{"compound": "ZrHfO4", "space_group": "Pc, #7", "system": "pair made of Y substituting for Hf and H in an interstitial position (Y_Hf–H_i), chemically ordered alloy, most stable configuration at every charge state", "method": "r2SCAN", "remark": "not checked against measurements", "relaxation volume (charge +1, Fermi level at the valence band top) [Å³]": 9.1, "relaxation volume (charge +1, Fermi level at the conduction band bottom) [Å³]": 11.2}
{"compound": "a-InGaO (In:Ga = 1:1)", "system": "O atom (bonded to 1 In and 3 Ga; 2.91 Å from the defect) at an O vacancy holding one H (charge -1; as H on metal; the missing O was bonded to 2 In and 2 Ga; nearest metals Ga at 2.3 Å, In at 2.3 Å, Ga at 2.5 Å, In at 2.7 Å and Ga at 2.8 Å)", "method": "HSE06 on r2SCAN geometries", "remark": "such values missed their lab check; a learned potential made the glass; it may ionize in a larger cell; metals trap two of the electrons, and in HSE06 such forms are almost never as stable as charge +1", "quadrupole coupling C_Q of ¹⁷O [MHz]": 2.23}
{"compound": "the reaction Ni(dmap)2(g) + 9/2 AlH3(N(CH3)3)(g) → NiAl3(s) + 3/2 AlH2(dmap)(g) + 1/2 Hdmap(g) + 9/2 N(CH3)3(g) + 5 H2(g)", "system": "Hdmap: 1-dimethylamino-2-propanol, dmap: 1-dimethylamino-2-propoxide", "method": "RPBE//rev-vdW-DF2", "remark": "this method missed its lab check, putting depositions too far uphill", "electronic reaction energy [eV]": -4.64, "reaction free energy with each gas at 1 bar (200 °C) [eV]": -8.57, "reaction free energy with each gas at 1 bar (300 °C) [eV]": -9.34, "reaction free energy with each gas at 1 bar (400 °C) [eV]": -10.11}
{"compound": "Pt on Si's site with added H near the interface of SiO2 on Si0.75Ge0.25(001) strained to Si", "system": "Si0.75Ge0.25 side of interface 1, d = 3.4 Å", "method": "HSE06", "remark": "one site in one model; this method missed its lab check", "isotropic Pt-195 hyperfine coupling of the atom with the most spin (charge state -2) [MHz]": -187.8}
{"compound": "wurtzite GaN", "system": "pair made of Sc substituting for Ga and a N interstitial (Sc_Ga–N_i), ground-state structure at each charge state q", "method": "HSE06", "remark": "not checked against measurements", "transition level above valence band (+1/0) [eV]": 1.39, "pressure coefficient of the transition level's height above the valence band (+1/0) [meV/GPa]": -10, "pressure coefficient of the transition level's depth below the conduction band (+1/0) [meV/GPa]": 48}
{"compound": "hydroxylated (0001) surface of α-Al2O3 with OH coverages of 5.1 nm⁻² (terminal) and 5.1 nm⁻² (bridging)", "system": "C atom (in C6H8N, which has no bond to the surface; bonded to H and 2 C; one of 5 alike) of reacted aniline (turned into C6H8N (with H from the slab, with no bond to the surface)), adsorbed at a surface density of 0.73 × 10¹⁴ per cm²", "method": "r2SCAN+rVV10", "remark": "other products may be lower", "bond length C-H [Å]": 1.08, "bond length C-C [Å]": 1.39, "height above the adsorbate-free surface's top heavy atom [Å]": 4.2}
{"compound": "4H-SiC", "space_group": "P63mc", "system": "C on Si's site next to Sc on Si's site, 4H polytype, charge 0, spin 1/2, on the hexagonal site of Si and the quasi-cubic site of Si, about Cs symmetry, nucleus: Sc with 4 C at 2.10 to 2.23 Å, part of the defect, 3.0 Å from the atom with the most spin", "method": "PBEsol on HSE06 geometries", "remark": "transition-metal guests' couplings missed their lab check", "isotropic ⁴⁵Sc hyperfine coupling a [MHz]": -0.32, "axial ⁴⁵Sc hyperfine coupling b (A∥ = a + 2b) [MHz]": 1.69}
{"compound": "H_i defect in amorphous In-W oxide, cation ratio In:W = 14:1", "system": "156-atom supercell, sample 3", "method": "DD-PBE0 + transition-state theory with r2SCAN prefactors", "remark": "a learned potential made the glass; the activation energy is too high, to judge by measurements on In-Ga-Zn oxides", "activation energy of the defect's diffusivity (charge +1, 100 to 400 °C) [eV]": 1.26, "log10 of the diffusivity's Arrhenius prefactor in cm²/s (charge +1, 100 to 400 °C)": -2.0}
{"compound": "In-Ga-Zn oxide (amorphous, 3:1:2 metal atomic ratio)", "system": "O atom (bonded to 1 In and 2 Ga; to 2 In and 2 Ga without the defect; 3.16 Å from the defect) at an O vacancy with one H 2.3 Å away (charge -1; as H on metal; the missing O was bonded to 3 In and 1 Ga; the metals nearest to the vacant site are Ga at 1.8 Å, In at 2.1 Å, In at 2.3 Å, In at 2.7 Å and Zn at 3.0 Å)", "method": "LAK on r2SCAN geometries", "remark": "such values missed their lab check; a learned potential made the glass; the structure isn't a minimum in HSE06; it may ionize in a larger cell; metals trap two of the electrons, and in HSE06 such forms are almost never as stable as charge +1", "quadrupole coupling C_Q of ¹⁷O [MHz]": 3.45}
{"compound": "bare Mo2N(001) in its β phase", "system": "ordered monolayer of the carboxylic acid C9H18O2 (R-COOH → RCOO* + ½ H2, R = octyl), coverage 5.54 molecules nm⁻², 1 per surface cell", "method": "rev-vdW-DF2", "remark": "this kind of calculation missed its lab check; r2SCAN+rVV10's magnetism here may be an artefact", "monolayer thickness (from the uncoated surface's top atom to the molecules', not counting H) [Å]": 11.8}
{"compound": "gaseous WF5(NiPr2)", "system": "name: (diisopropylamido)pentafluorotungsten", "method": "ωB97M-V without VV10//ωB97X-D3(BJ)", "dipole moment [D]": 6.12}
{"compound": "freestanding ZrO2 membrane with (101) faces and 8 cation layers, derived from the polar oIII polymorph (Pca2_1)", "system": "polar axis along c, 1 HF adsorbed on each surface per 37 Å² cell", "method": "PBEsol on r2SCAN+rVV10 geometries", "remark": "not checked against measurements; it may have no barrier to the lower form; sensitive to the arrangement of H; only metastable", "vacuum level at the polarization's positive face minus that at its negative face [eV]": -1.79}
{"compound": "CuAu-I ordered GaInAs2", "system": "Cr substituting for Ga (CrGa), net magnetization 3 μB (q = 0), 4 μB (q = -1)", "method": "HSE06", "remark": "such barriers missed their lab check, and real ones can be far lower", "classical capture barrier from the configuration-coordinate curves (electron capture at charge 0) [eV]": 0.01, "Marcus capture barrier (electron capture at charge 0) [eV]": 0.01, "Marcus capture barrier (hole capture at charge -1) [eV]": 0.10}
{"compound": "polar orthorhombic (Pca21) ZrO2 with V on 6.25% of the cation sites and N on 3.12% of the anion sites", "system": "stress-free, one quasi-random Zr30V2O62N2 cell, uniform polarization reversal through the tetragonal structure", "method": "LDA", "remark": "not checked against measurements", "switching barrier [meV per formula unit]": 45.5, "energy of the reversed state relative to the start, with the dopants left in place [meV per formula unit]": 10.7, "spontaneous polarization (half the charge switched along c) [μC/cm²]": 52.6}
{"compound": "the reaction IrCp(CO)2* + H* → Ir(CO)2* + CpH* on Ir(100)", "method": "harmonic transition-state theory on optB88-vdW//rev-vdW-DF2", "remark": "the same calculation in rev-vdW-DF2 missed its lab check on barriers; an adsorbate's ring lies on the surface, and has nearly left its metal; the path may rise further; only an estimate, as no saddle converged", "log10 of the forward rate constant in s⁻¹ (200 °C, per site at unit coverages)": 0.2, "log10 of the forward rate constant in s⁻¹ (300 °C, per site at unit coverages)": 2.4, "log10 of the forward rate constant in s⁻¹ (400 °C, per site at unit coverages)": 4.0}
{"compound": "interstitial O near the interface of SiO2 on 4H-SiC(11-20)", "system": "0.8 Å into the amorphous SiO2 from interface 1, bonded to 2 Si at charge +1, bonded to 2 Si at charge -2, Fermi level at the VBM of 4H-SiC, against O2 molecules", "method": "HSE06", "remark": "one site in one model; the defect moves or rebonds away from this site; not checked against measurements", "formation energy (charge 0) [eV]": 0.67}